Crystal & Symmetry & Case & Method & Remark & Result \\
\hline
orthorhombic La$_{2}$Co$_{4}$B$_{2}$SiGe & Amm2, orthorhombic & - & r2SCAN+rVV10 & - & average DOS within approximately ±0.4 eV of the Fermi level 0.529 states/eV per atom \\
monoclinic Ga$_{2}$Al$_{2}$As$_{3}$Sb & C2, monoclinic & - & r2SCAN meta-GGA & - & heat of formation -0.45 eV/atom \\
orthorhombic Hf$_{2}$Ti$_{2}$CN$_{2}$ & Imm2, orthorhombic & - & r2SCAN meta-GGA & - & volume per atom 12.4 Å3/atom \\
Bi2O2S & Pnnm & -0.5% uniaxial strain along [001] & PET-MAD-S 1.6 (machine-learned potential) & without LO-TO splitting & ω$_{max}$(Γ) 537 cm⁻¹ \\